DFT results

Formula  Symmetry  System  Theory  Remark  Result
Ir2Ni  -  (001) film, about 12 Å thick ({110} on the underlying cubic axes), with Rh for the outermost Ir  PBEsol  -  mean NN distance 2.534 Å; out-of-plane distance between the outermost atoms 10.20 Å; nearest-neighbor distance between a substituted site and the rest of the film 2.473 Å
RbHS (rubidium bisulfide)  No. 63  (100) facet, slab thickness = 12.2 Å  PET-OMAD-S (machine-learned potential)  -  E_surf 0.18 J m⁻²
mitrofanovite Pt3Te4  R-3m  In substituting for Pt (next to 6 Te), 1 in 12  r2SCAN+D3(BJ)-ATM  -  energy of substitution 0.99 eV
GaLa3O  No. 166  S substitutional on O, 1 out of 7  HSE06  -  DOS near E_F (about ±0.4 eV) 0.515 states/eV per atom
V4AuSiC2  P-6m2  (11-20) surface, 7.3 Å film  vdW-DF-C09  -  DOS near E_F (about ±0.2 eV) 0.840 states/eV per atom
NiAs-type baria  No. 194  Gd substitutional on Ba, 1 out of 18  RS-DDH  -  cell spin magnetic moment 6 μ_B; largest atomic spin magnetic moment 6.936 μ_B
CrV2Ti  No. 123  (110) facet, slab thickness = 6.2 Å  r2SCAN+rVV10  -  work function 4.78 eV
MoSi2O6  No. 15  (001) facet, slab thickness = 9.7 Å  vdW-DF-cx  -  calculated lowest direct bandgap 0.759 eV
Ni2NbTaSi4  No. 99  -  HSE06  doubtful  mean atomic volume 13.6 Å^3/atom
RuSc2LiO6  No. 14  Zr substitutional on Sc, 1 out of 8  HSE06  not the ground state  calculated HOMO-LUMO gap 1.226 eV; cell spin magnetic moment 11 μ_B; largest atomic spin magnetic moment 1.820 μ_B
In4GaPSb4  Cm  (010) surface, 6.7 Å film  r2SCAN  -  mean NN distance 2.652 Å; distance between the top and bottom atomic planes of the slab 5.185 Å; shortest interatomic contact 2.524 Å
Pd3Ti3Ge2Si  No. 189  (10-10) facet, slab thickness = 17.0 Å  PBEsol  -  DOS near E_F (about ±0.2 eV) 0.779 states/eV per atom
InNi2U  No. 225  (110) facet, slab thickness = 6.8 Å  LDA  -  DOS near E_F (about ±0.2 eV) 1.967 states/eV per atom; spin polarisation in the vicinity of the Fermi level 58.64 %; largest atomic spin magnetic moment 1.844 μ_B
ZnCaBa  -  (110)-oriented film, approximately 11 Å thick, with Eu on the outermost Ba sites  optPBE-vdW  -  work function 3.05 eV
Ni12P5  No. 2  neutral Ni-on-P antisite (10-fold site), 34-atom simulation cell  LDA  -  DOS near E_F (about ±0.4 eV) 0.672 states/eV per atom
AlTaY  No. 129  -  HSE12  -  calculated band gap 0.00 eV
PdRa2O3  No. 71  (100) facet, slab thickness = 7.9 Å  PBEsol  -  E_surf 0.86 J m⁻²
PbCd3S4  Cm  (010) surface, 6.3 Å film  HSE06  -  electron affinity χ 3.07 eV
SnSc4GeO4  No. 65  -  WC  doubtful: it includes the strain energy of another functional's geometry  formation energy from the elements -2.51 eV/atom
HfNb2Ta2C5  No. 12  -  r2SCAN  -  mean atomic volume 11.4 Å^3/atom
Al3InN3P  No. 6  neutral P-on-N antisite (site 3 of 3), 32-atom supercell, elemental reference states  PBEsol  -  E_f 1.74 eV
In3MgSr  No. 119  Ag substitutional on In (5-fold site), 1 out of 15  r2SCAN  -  a 4.665 Å; cell parameter along the c axis 12.67 Å; average of the 5 shortest interatomic distances from the doping site 2.792 Å; ΔV/V (per-atom volumes) -1.371 %
GaFe6Mn  No. 187  Au substitutional on Fe (site 2 of 2), 1 out of 18  HSE06  -  DOS near E_F (about ±0.4 eV) 0.348 states/eV per atom; spin polarisation in the vicinity of the Fermi level -34.41 %; cell spin magnetic moment 59.65 μ_B; largest atomic spin magnetic moment 3.846 μ_B
SnIn2Au6  No. 12  -  r2SCAN  -  calculated band gap 0.00 eV